Simulation summary

Compound; Symmetry; System; Method; Remark; Weak-field ordinary Hall coefficient at 295 K with the magnetic field along the a axis [×10⁻¹⁰ m³/C]; RH (ordinary, B → 0, B ∥ c, T = 295 K, negative if electron-like) [×10⁻¹⁰ m³/C]; Direction-averaged initial slope dρ_H/dB of the ordinary Hall resistivity at 295 K (negative if electron-like) [×10⁻¹⁰ m³/C]
CaAg2Ge2; I4/mmm; r2SCAN structure; HSE06 + Boltzmann transport with a constant mean free path; "the same calculation in r2SCAN missed its lab check; the mean Hall coefficient's sign depends on the scattering that is assumed"; 0.379; 0.020; 0.259